Calculated properties

r2SCAN+D3(BJ)-ATM run on MgVN2 (11-20) (space group No. 166), film thickness 4.3 Å (remark: doubtful: it includes the strain energy of another functional's geometry) finished: surface energy = 2.7 J/m2
r2SCAN+D3(BJ) run on Cu2HfSe3 (space group P21/m), sheet, 2 layers finished: mean nearest-neighbour (NN) spacing = 2.462 Å, distance between the outermost atomic planes = 9.651 Å, mean layer spacing = 6.237 Å